Computed values

reaction Me-amd* → CH3CNCH3* + CH3N* on Al-terminated NiAl(100), Me-amd: N,N'-dimethylacetamidinate by rev-vdW-DF2 -> N-C distance in the transition state (breaking bond) 1.98 Å, magnitude of the transition state's imaginary frequency (rigid slab) 274 cm-1, net Bader charge on the adsorbate in the transition state -2.36 e, zero-point correction to the forward barrier -0.06 eV